SCAN run on IrAl6Si2 (space group P31m), Ag substitutional on Ir, 1 in 6 (remark: doubtful) finished: electronic density of states near the Fermi level (within about 0.4 eV) = 0.264 states/eV per atom
r²SCAN run on D03 Cu3Al, Cd substitutional on Al, 25% Cd (remark: doubtful: the k-mesh, or the interpolation on it, may be too coarse) finished: electronic density of states near the Fermi level (within about 0.4 eV) = 0.288 states/eV per atom
r²SCAN+D3(BJ) run on Ca3Cu2O4Br2 (space group I4/mmm) finished: electronic density of states near the Fermi level (within about 0.4 eV) = 0.135 states/eV per atom
r²SCAN+SOC run on Pd2CuSn (space group P4/mmm), In substitutional on Sn, 1 in 8 finished: electronic density of states near the Fermi level (within about 0.4 eV) = 0.425 states/eV per atom
rVV10 run on ZrNi4Ag (space group F-43m) finished: electronic density of states near the Fermi level (within about 0.4 eV) = 0.822 states/eV per atom
r²SCAN run on Ag3Cu2Al5 (space group Cm) finished: electronic density of states near the Fermi level (within about 0.4 eV) = 0.249 states/eV per atom
SOGGA run on Y2Pd3CuGa4 (space group P-4m2), neutral Pd vacancy (5-fold site), 30-atom cell finished: electronic density of states near the Fermi level (within about 0.4 eV) = 0.574 states/eV per atom
HSEsol run on Ta3MoS7Se (space group R3m), neutral native Mo interstitial, 36-atom cell (remark: doubtful: the cells may differ in a second way, such as a distortion that only some of them made, so their differences needn't come from the stated change) finished: electronic density of states near the Fermi level (within about 0.4 eV) = 0.451 states/eV per atom